When substitutional N on an O site near the amorphous HfO$_{2}$/amorphous InGa$_{3}$Zn$_{2}$O$_{8}$ interface (d = 0.1 Å from interface 1 into a-InGa$_{3}$Zn$_{2}$O$_{8}$, first shell 2 Hf / 1 In) is calculated with DFT-HSE06 (remark: one site in one model; one charge is only metastable; the glass itself may hold the carrier; includes a wider rearrangement of the stack; not converged with the cell's size; this method missed its lab check), the transition level above valence band of amorphous HfO2 (+2/-1) is 2.37 eV and the transition level below conduction band of amorphous HfO2 (+2/-1) is 3.18 eV.
We ran DFT-PBEsol on Ca randomly substituted for Si in calcium monosilicide [Cmcm, No. 63] (6.2 defects per 100 lattice sites, i.e. 12% of the Si sublattice) (remark: many defects may have changed form on relaxing) and found that its shortest distance from Si to the nearest Si is 2.37 Å, its shortest distance from Si to the nearest Ca is 2.76 Å and its shortest distance from Ca to the nearest Ca is 2.86 Å.
When W on an Al site at the Σ7 (321)[$\bar{1}$11] symmetric tilt grain boundary of CsCl-structured NiAl (Al substitutional site, 1.1 Å off the boundary plane, 1 solute/0.92 nm²) is calculated with DFT-r2SCAN (remark: not checked against measurements), the segregation energy from a substitutional site in bulk NiAl (negative if bound) is -0.41 eV.
We ran optB86b-vdW on a bilayer of GaSe-type GaInSe2 (Se-Ga-In-Se from the bottom) in AbbA BccB stacking (stacking sequence read from the bottom up, capital letters denote anions) (remark: not checked against measurements) and found that its valence band maximum relative to the vacuum above is -5.938 eV and its conduction band minimum relative to the vacuum above is -4.943 eV.